Calculations on an O atom (bonded to 4 In; 2.75 Å from the defect) at an O vacancy holding one H (charge +1; as H on metal; the missing O was bonded to 4 In; nearest metals In at 2.1 Å, In at 2.1 Å, In at 2.4 Å, In at 2.5 Å and In at 3.5 Å) in a-In2O3 with r2SCAN (remark: not checked against measurements; a learned potential made the glass; without the cell's charged background, about 0.2 eV higher per unit of positive charge; with the core hole its sign may differ) yield an initial-state O 1s core-level shift (CLS) from the mean O binding energy in the defect-free film of 0.12 eV and a defect-induced initial-state shift in the O 1s binding energy of the same atom of 0.26 eV.